Calculated properties

At the DFT (PBEsol) level, the (100) surface of V3B2 (P4/mbm) (8.5 Å film) shows a γ_surf of 4.31 J/m2. According to HSE06 hybrid DFT, a (100)-oriented CaNi4Sb2 surface (P4_2/mnm) (film 7.5 angstroms in thickness) has a N(E) within ~0.2 eV of E_F of 0.578 states/eV per atom. At the HSE06 hybrid DFT level, the point defect Si_Ga (12-fold site) in YCu4Ga6 (P-6m2) (Si doping level: 8.33%) shows a N(E) within ~0.4 eV of E_F of 0.261 states/eV per atom. At the DFT (PBEsol) level, a neutral Co-on-Ta antisite (next to 12 Co, 3 Ta and 1 Ti) in TiTa3Co7Cu (P3m1) (36-atom cell) shows a N(E) within ~0.4 eV of E_F of 1.298 states/eV per atom, a spin polarization around the Fermi energy of -14.75 %, a net spin magnetisation per cell of 10.07 μ_B and a maximum atom-resolved spin moment of 0.975 μ_B. At the DFT (PBEsol) level, a (100)-oriented Cs2GeCl5Br surface (I4mm) (film 7.3 angstroms in thickness) shows an E_vac − E_CBM of 4.63 eV. According to r2SCAN+rVV10, the point defect Cr_Ti in H-phase Ti2AlC (site fraction 1/16) has a N(E) within ~0.4 eV of E_F of 0.395 states/eV per atom. According to r2SCAN meta-GGA, the point defect V_Ag[0] (site 1 of 2) in Au12Ag3Zn (P4/mmm) (supercell of 32 atoms) has a N(E) within ~0.4 eV of E_F of 0.275 states/eV per atom. At the HSE12 level, WMoS2Se2 (Pmc2_1) (remark: doubtful) shows a conduction-band effective mass of 0.60 m₀.